CN on NiAl(110) with mixed Al/Ni termination, surface cell area 0.94 nm² by rev-vdW-DF2 (remark: at best metastable in rev-vdW-DF2; lies above a mixture of thinner and denser layers in rev-vdW-DF2; may be far too high, as forms that rebuild the surface were set aside) => work function at a coverage of 11.7 per nm² 8.71 eV, average Bader charge per adsorbate at a coverage of 11.7 nm⁻² -0.80 e
the gas-phase dissociative electron attachment e⁻ + SiCl(OH) → SiCl + OH⁻ by B2GP-PLYP-D3(BJ)//ωB97X-D3(BJ) (remark: not checked against measurements) => 0 K thermochemical threshold energy 3.52 eV
a-Ga-Zn-O (cation ratio Ga:Zn = 2:1), Ga atom (neighbours O at 1.86, 1.89, 1.91, 1.91 and 2.29 Å; nearest metal Ga at 2.83 Å; 4.52 Å from the defect) at an O vacancy (charge +1; the missing O was bonded to 2 Ga and 1 Zn; nearest metals Zn at 1.9 Å, Ga at 1.9 Å, Ga at 2.5 Å, Ga at 3.1 Å and Ga at 3.2 Å) by LAK on r2SCAN geometries (remark: a learned potential made the glass; this form is never the stable one in HSE06) => s-orbital spin population in the atom's PAW sphere 0.002 electrons, p contribution to the atom's net spin in its projector augmented-wave (PAW) sphere 0.002 electrons, local d spin magnetization in the PAW sphere 0.001 electrons
iridium monosilicide (IrSi) in Pnma, #62, substrate-free layer, 0.83 nm thick, parallel to the (100) plane, 9 atomic planes, Si termination top and bottom, bulk-truncated d_12(Si–Ir) = 1.00 Å, 300 K, I ∥ [010] by PBEsol on rescaled r2SCAN geometries (remark: not checked against measurements) => ballistic-limit G/W (chemical potential shift Δμ = -0.2 eV) 7.48 G₀/nm, ballistic-limit G/W (chemical potential shift Δμ = -0.1 eV) 6.65 G₀/nm, ballistic-limit G/W (chemical potential shift Δμ = +0.1 eV) 5.93 G₀/nm, ballistic-limit G/W (chemical potential shift Δμ = +0.2 eV) 6.18 G₀/nm
gas-phase dissociative electron attachment e⁻ + Ga(acac)3 → Ga(acac)2⁻ (rearranged) + acac, acac: acetylacetonato by r2SCAN-D4//ωB97X-D3(BJ) (remark: not checked against measurements) => 0 K thermochemical threshold energy 2.45 eV
surface-hydroxylated α-Al₂O₃(0001) with bridge-bonded OH at an areal density of 15.3 nm⁻², band of the O-H stretch of hydrogen-bonded OH bonded to two Al (the 2nd highest in wavenumber of 4 such; 3 modes per cell) at the reacting site before the step O-H* + O-MoF5* → (O)2MoF4* + HF (earlier: MoF6 binds at O-H and loses F as HF), cell area 1.4 nm² by rev-vdW-DF2 (remark: such values missed their lab check in r2SCAN+rVV10) => intensity-weighted mean harmonic frequency 3630 cm-1
the reaction Co(CH2CHCH2)(CO)* → Co(CH2CHCH2)* + CO* on Co/Si-terminated CoSi(100) by RPBE//rev-vdW-DF2 (remark: this method puts whole depositions too far uphill) => surface reaction energy ΔE, each adsorbate in its own cell -0.27 eV
Ni substituting for one Cu atom at a depth of 5.4 Å in Cu(100) by r2SCAN+rVV10 on rescaled rev-vdW-DF2 geometries (remark: the same calculation in rev-vdW-DF2 missed its lab check on pure metals) => E_f(Ni_Cu) referenced to solid Cu and FM bulk Ni 0.03 eV
polar orthorhombic (space group No. 29) HfO₂ with Si on 3.12% of cation sites and uncompensated V_O on 3.12% of the O sublattice, stress-free, one Hf₃₁SiO₆₂ SQS, homogeneous ferroelectric reversal along the tetragonal-mediated path by GGA-PBEsol (remark: not checked against measurements; the tetragonal structure is distorted) => polarization switching barrier 64.3 meV per formula unit, E_reversed − E_initial (dopants fixed in place) 16.4 meV per formula unit, spontaneous polarisation along c, taken as half the switched charge 51.8 μC/cm²
graphene-supported Mn_2 cluster, without surface reaction by rev-vdW-DF2 (remark: the same calculation in r2SCAN+rVV10 missed its lab check) => energy of the heaped or upright form less the flat-lying form -0.42 eV
bare TiN(100), inhibitor layer of aniline (bound by aniline → C6H6N* + ½ H2), 1.78 nm² cell, 0.6 molecules per nm² by r2SCAN+rVV10 (remark: its electronic state is in doubt) => work function 3.08 eV
isolated neutral Ti–Sr diatomic system, screened-to-unscreened ratio of the internuclear potential, for the lowest state found by scalar-relativistic r2SCAN (remark: not checked against measurements) => screening function of the repulsive pair potential at 0.25 Å 0.184, screening function of the repulsive pair potential at 0.3 Å 0.145, screening function of the repulsive pair potential at 0.35 Å 0.117, screening function of the repulsive pair potential at 0.4 Å 0.0920, screening function of the repulsive pair potential at 0.45 Å 0.0734, screening function of the repulsive pair potential at 0.5 Å 0.0598